Computed values

TiTaC2 [P4/mmm] by r2SCAN meta-GGA -> rms vibrational amplitude of titanium along a single axis at T = 0 K 0.037 Å, rms vibrational amplitude of tantalum along a single axis at T = 0 K 0.026 Å, rms vibrational amplitude of carbon along a single axis at T = 0 K 0.049 Å
Sr₂CaTe₃ [P-3m1, trigonal], at 300 K by r²SCAN+rVV10 -> 50% quantile of the κ_L-weighted phonon frequency distribution 56 cm^-1, 90% quantile of the κ_L-weighted phonon frequency distribution 93 cm^-1
half-Heusler TiRhBi, at 600 K by r2SCAN meta-GGA -> κ_ph 5.5 W/(m·K), lattice thermal conductivity without isotope scattering 5.6 W/(m·K), lattice thermal conductivity at a crystallite size of 100 nm 3.6 W/(m·K), lattice heat diffusivity 2.7 mm²/s, isochoric heat capacity per unit volume 2.03 MJ/(m³ K), anharmonic phonon line width in % of frequency (heat-capacity-weighted average) 1.5
LuNi₂Ge₂ [I4/mmm, tetragonal] by r2SCAN meta-GGA -> TCR at 300 K 0.35 % per K, volume resistivity at 77 K 4.3 μΩ·cm, ρ_wire (8 nm, 300 K, best of three axes) 23 μΩ·cm, 300 K current-weighted mean free path of conduction electrons 5.5 nm, Drude momentum relaxation time at 300 K 8.4 fs, carrier thermal conductivity at 300 K according to the Wiedemann–Franz law 32 W/(m·K)
Ba₃LaInSe₆ [R-3c, rhombohedral], at 600 K by r²SCAN+rVV10 -> lattice contribution to the thermal conductivity along a within one grain of size 100 nm 0.58 W/(m·K), intragranular κ_lat along the b axis (grain size 100 nm) 0.58 W/(m·K), grain-interior phonon thermal conductivity parallel to c at 100 nm grain size 0.83 W/(m·K)
SrGaPO [P63mc], electrons by r²SCAN with spin–orbit coupling -> S (300 K, doping 1e+18 cm⁻³) -534 uV/K, S (300 K, doping 1e+19 cm⁻³) -338 uV/K, S (300 K, doping 1e+20 cm⁻³) -160 uV/K, S (300 K, doping 1e+21 cm⁻³) -43 uV/K
beta-cadmium uranate by r2SCAN meta-GGA -> low-frequency dielectric constant 14
pyrochlore cadmium pyrotantalate by r2SCAN meta-GGA -> electron–LO-phonon coupling constant α_e 1.58, electron-polaron binding energy E_b 112 meV, electron polaron effective mass 0.47 m_0, average longitudinal optical (LO) phonon energy 70 meV
HfTiSi₂O₈ [I-4m2, tetragonal], at 300 K by r2SCAN meta-GGA -> median heat-carrier MFP 33 nm, median heat-carrier speed 3.7 km/s, median τ of heat-carrying phonons 7.7 ps
AgCoS₂ [R-3m, rhombohedral], n-type carriers by r²SCAN with spin–orbit coupling (remark: The undoped crystal's own electrons and holes change the coefficient by 10 μV/K or more up to 10¹⁸ per cm³ at 600 K and up to 10¹⁹ at 900 K, and the second set's often at heavier doping and lower temperature too. Those values hang on the gap, and on giving electrons and holes the same relaxation time. r2SCAN usually makes a gap too narrow. HSE06 gives these bands a gap of 1.23 eV) -> S (300 K, doping 1e+18 cm⁻³) -550 uV/K, S (300 K, doping 1e+19 cm⁻³) -353 uV/K, S (300 K, doping 1e+20 cm⁻³) -169 uV/K, S (300 K, doping 1e+21 cm⁻³) -55 uV/K
Sr₃Si₂P₄ [C2/c, monoclinic] by r²SCAN+rVV10 -> strontium phonon band centre 113 cm^-1, silicon phonon band centre 335 cm^-1, phosphorus phonon band centre 252 cm^-1
Zr₃TaN₄ [R-3m, rhombohedral] by r2SCAN meta-GGA (remark: has imaginary modes; without LO-TO splitting) -> highest-frequency Γ mode without LO–TO splitting 525 cm^-1